{"compound": "BiAgF4", "space_group": "I4_1/amd", "system": "+0.8% biaxial strain parallel to (001)", "method": "r2SCAN meta-GGA", "min. optical phonon freq. at Γ (imag. as negative) [1/cm]": 57.80}
{"compound": "Cd3BeTeS3", "space_group": "R3m", "method": "r²SCAN+D4", "enthalpy of formation [eV per atom]": -0.8}
{"compound": "scandium oxysulfide", "space_group": "P-3m1", "method": "HSE06 hybrid DFT", "calculated bandgap [eV]": 3.2}
{"compound": "Zn4Cd2S5Se", "space_group": "R3m", "method": "r2SCAN meta-GGA", "electron effective mass [m₀]": 0.17}
{"compound": "In2CrY6N3", "space_group": "C2/m", "method": "DFT-LDA", "net spin moment [μB/atom]": 0.4}
{"compound": "Pd4SiGe", "space_group": "Imma", "method": "DFT (PBEsol)", "V/N [Å3/atom]": 15}
{"compound": "BaLa2SnO6", "space_group": "R3", "system": "-3% uniaxial strain along [0001]", "method": "r2SCAN meta-GGA", "avg. transverse strain εT [%]": 0.668}
{"compound": "ordered In0.25Ga0.25Al0.5P0.5Sb0.5", "space_group": "P2", "system": "+1.2% biaxial strain parallel to (001)", "method": "HSE06 hybrid DFT", "remark": "without LO-TO splitting", "highest Γ-point phonon frequency [1/cm]": 375}